Cr₃Si₂O₈ (space group #64)
functional: HSE
largest atomic moment: 3.10 μB
magnetisation: 0.00 T
lead of parallel spins over the best other order: -112 meV per magnetic atom

Sr₂Bi₃FeO₁₂ (space group #162)
functional: HSE
largest atomic moment: 2.64 μB
magnetisation: 0.00 T
lead of parallel spins over the best other order: -2 meV per magnetic atom

LiMnPd₁₄S₁₆ (space group #5)
functional: r²SCAN
largest atomic moment: 3.83 μB
magnetisation: 0.00 T
lead of parallel spins over the best other order: -3 meV per magnetic atom

PbGd15O24 (space group P1)
functional: r²SCAN
remark: the magnetic order is undecided
largest atomic moment: 6.86 μB

AlCrTi₂Ta₂O₁₂ (space group #65)
functional: HSE
largest atomic moment: 2.45 μB
magnetisation: 0.00 T
lead of parallel spins over the best other order: -2 meV per magnetic atom

CoAs (cobalt monoarsenide) (space group #194)
functional: r²SCAN
largest atomic moment: 0.52 μB
magnetisation: 0.00 T
size of the spin polarisation at Fermi level: 0.00 %
lead of parallel spins over the best other order: -5 meV per magnetic atom

HfFe₂B₄ (space group #71)
functional: r²SCAN
remark: the magnetic order is undecided
largest atomic moment: 2.50 μB
magnetisation: 0.90 T
size of the spin polarisation at Fermi level: 7 %
lead of parallel spins over the best other order: 3 meV per magnetic atom

Mn₂Cr(BO₃)₃ (space group #15)
functional: HSE
largest atomic moment: 3.35 μB
magnetisation: 0.44 T
lead of parallel spins over the best other order: -9 meV per magnetic atom

V₁₃O₁₄ (space group #2)
functional: r²SCAN
remark: the magnetic order is undecided
largest atomic moment: 2.06 μB
magnetisation: 0.12 T
size of the spin polarisation at Fermi level: 23 %
lead of parallel spins over the best other order: -334 meV per magnetic atom

VW₁₂Pb (space group #129)
functional: r²SCAN
remark: the magnetic order is undecided
largest atomic moment: 1.41 μB
magnetisation: 0.03 T
size of the spin polarisation at Fermi level: 2 %
lead of parallel spins over the best other order: 1 meV per magnetic atom

Rb₂NaGdH₆ (space group #225)
functional: HSE
remark: the magnetic order is undecided
largest atomic moment: 6.85 μB
magnetisation: 0.00 T
lead of parallel spins over the best other order: 0.0 meV per magnetic atom

Zr₂Co (space group #140)
functional: r²SCAN
largest atomic moment: 0.89 μB
magnetisation: 0.00 T
size of the spin polarisation at Fermi level: 0.00 %
lead of parallel spins over the best other order: -21 meV per magnetic atom

FeNi3 (space group C2/m)
functional: r²SCAN
largest atomic moment: 3.15 μB
magnetisation: 1.40 T
size of the spin polarisation at Fermi level: 51 %
lead of parallel spins over the best other order: 50 meV per magnetic atom
measured: FeNi3 (Cu3Au type (L1_2), Pm-3m): ordered moment 2.97 μB (for Fe, 298 K, neutron diffraction and magnetization); FeNi3 (fcc): saturation magnetisation 1.265 T (300 K)

Sc₃HfC₃ (space group #221)
functional: r²SCAN+rVV10
remark: the magnetic order is undecided
largest atomic moment: 0.02 μB
magnetisation: 0.04 T
size of the spin polarisation at Fermi level: 26 %

Mn₄TiN₅ (space group #87)
functional: r²SCAN
largest atomic moment: 3.42 μB
magnetisation: 0.00 T
size of the spin polarisation at Fermi level: 0.00 %
lead of parallel spins over the best other order: -60 meV per magnetic atom

MoFeP (space group P4/nmm)
functional: r²SCAN
largest atomic moment: 0.50 μB
magnetisation: 0.03 T
size of the spin polarisation at Fermi level: 6 %
lead of parallel spins over the best other order: -7 meV per magnetic atom